When Ge substituting for As in LuAsO4 (I41/amd) (1 in 8) is calculated with PBE0, the calculated largest Eg near the Fermi energy is 5.059 eV, the calculated HOMO-LUMO gap is 1.260 eV, the total magnetic moment per cell is 1 μB and the largest local magnetic moment (spin contribution) is 0.199 μB.

When a film, in (001) orientation, of Co2CuAl (≈8-Å-thick layer with the outermost Al substituted by Ti, indices in the ordered crystal's lattice basis) is calculated with PBEsol, the magnetic moment per atom is 0.41 μ_B/atom.

When the (11-20) face of Cd2HgS2Te (P3m1) (film 6.4 angstroms in thickness) is calculated with SCAN (remark: doubtful: it includes the strain energy of another functional's geometry), the γ_surf is 0.29 J/m².

When a neutral Li interstitial in GeSi3O8 (Cmmm) (24-atom cell) is calculated with r²SCAN, the greatest distance moved by any host atom is 0.160 Å.

When the (110) face of CrSi2 (I4/mmm) (film 10.9 angstroms in thickness) is calculated with PBE (remark: doubtful), the γ_surf is 2.00 J/m².

When Sr6GaN5 (P63/mcm) is calculated with HSE06@PBE (remark: doubtful), the calculated largest Eg near the Fermi energy is 1.256 eV.

When a sheet of TiSnS4 is calculated with PBE, the work function Φ is 6.63 eV.

We ran PBE0@PBE on a sheet of Ga3TeSe2 (Cm) (2 layers) and found that its ionization potential (IP) is 5.90 eV.

When neutral V_W in W3Re (Pm-3n) (supercell size: 32 atoms) is calculated with PBEsol, the D(E) averaged from about 0.4 eV below to about 0.4 eV above EF is 0.636 states/eV per atom.

We ran PBEsol+SOC on a 2D form of Be2PI (R3m) (2 ML) and found that its calculated bandgap energy is 0.50 eV.

We ran PBE on neutral V_Te (next to 2 Bi and 4 Sb) in a sheet of Bi2Sb2SeS3Te2 (20-atom supercell, referenced to the pure elements) (remark: doubtful) and found that its E_form is 1.54 eV.

When N_O (next to 2 Al and 2 Y) in YAlO3 (R32) (16.7% N substitution) is calculated with TASK, the calculated largest Eg near the Fermi energy is 3.523 eV and the calculated HOMO-LUMO gap is 1.110 eV.